Simulation summary

1. Li4FeO(PO4)2 (C2/m): r2SCAN+U 3d orbital population per Fe atom (occupied states) 5.6, mean energy of the filled iron 3d states measured from the Fermi level -6.08 eV, 3p orbital population per P atom (occupied states) 1.1, mean energy of the filled phosphorus 3p states measured from the Fermi level -5.15 eV, 2p orbital population per O atom (occupied states) 5.1, mean energy of the filled oxygen 2p states measured from the Fermi level -3.03 eV
2. Mg-In compound MgIn2 (C2/m): r2SCAN formation energy from the elements -0.05 eV atom⁻¹
3. UNpSbN2 (I4mm): r2SCAN size of the N NMR quadrupolar coupling CQ 0.189 MHz, highest N NQR frequency 0.152 MHz
4. Hf6P2S (C2/m): r2SCAN ε2^inter(0.5 eV) 40, ε2^inter(0.75 eV) 39, ε2^inter(1 eV) 34, ε2^inter(1.25 eV) 31, ε2^inter(1.5 eV) 28, ε2^inter(2 eV) 19
5. Sc-Cu-Sn compound Sc6CuSn2 (P-62m): r2SCAN bulk elastic modulus 73 GPa
6. iron platinum boride (Fe2Pt6B) (Fm-3m): r2SCAN plasma frequency ωp 2.30 eV, Fermi velocity vF (rms) 3.25 ×10⁵ m/s, electrical resistivity times electron MFP 31.0 ×10⁻¹⁶ Ω m²
7. strontium aluminum hydride (SrAl2H8) (C2/m): r2SCAN shifted to the HSE06 gap direct optical absorption onset E_onset at 1 μm⁻¹ 5.42 eV, calculated onset energy in excess of the band gap Eg 0.79 eV, direct optical absorption onset E_onset at 10 μm⁻¹ 5.95 eV, direct-transition absorption coefficient α(589 nm) 0.00 per μm, ideal solar cell efficiency for a 0.5 μm thick absorber with direct absorption only 0.0 %
8. scandium antimonide (Sc2Sb) (P4/nmm): r2SCAN total spin magnetic moment with spin-orbit coupling 0.38 μB per formula unit
9. Sc-Hf-Zr compound ScHfZr2 (R3m): r2SCAN average Hf Bader charge 0.00 e, average Zr Bader charge -0.37 e
10. hafnium chromium germanide (HfCrGe2) (Pbam): r2SCAN electronic density of states N(EF) with SO coupling 0.54 per eV per atom
11. Sr3GeS4 (Pmmm): r2SCAN+rVV10 electron density-of-states effective mass 1.2 mₑ, CB effective density of states at 300 K 3.4e+19 cm⁻³, energy distance from the lowest conduction band to the next 1.51 eV, hole effective mass 0.57 mₑ, valence band DOS mass 2.3 mₑ, hole effective density of states (Nv) at 300 K 8.9e+19 cm⁻³
12. Sr-Ca-Ag compound SrCa2Ag9 (R-3m): r2SCAN ratio of absorption cross-section to particle volume for a small sphere suspended in water at wavelengths of 400 to 700 nm 56 μm²/μm³, ratio of absorption cross-section to particle volume for a small sphere suspended in water at wavelengths of 700 to 1350 nm 2.1 μm²/μm³
13. lithium tin iodide (LiSn3I8) (R-3m), 119Sn Mössbauer spectrum: r2SCAN+rVV10 Sn isomer shift relative to CaSnO3 or SnO2 3.70 mm/s, Sn quadrupole splitting -0.32 mm/s, quadrupole asymmetry parameter for tin 0.11
14. yttrium cobalt germanide (Y2Co5Ge4) (Fmmm): r2SCAN volume 15.7 Å³ per atom
15. thallium actinium tin chloride (TlAcSnCl6) (P42nm): r2SCAN+rVV10 formation energy from the elements -1.86 eV atom⁻¹
16. calcium magnesium iodide (Ca2MgI6) (P-31m): r2SCAN shifted to the HSE06 gap with spin–orbit coupling refractive index perpendicular to the c axis at 589 nm 2.05, refractive index for 589 nm light polarised parallel to the c-axis 2.01